Computed values

| Formula | Symmetry | System | Method | Bader charge of Pd [e] | Magnetic moment of Pd [μB] | Relaxation volume [Å³] | Shortest Pd-N distance [Å] | Shortest Pd-Ta distance [Å] |
|---|---|---|---|---|---|---|---|---|
| Ta₅N₆ | P6₃/mcm | Pd-on-N substitution (PdN) | r²SCAN | -0.43 | 0 | 6.7 | 2.36 | 2.56 |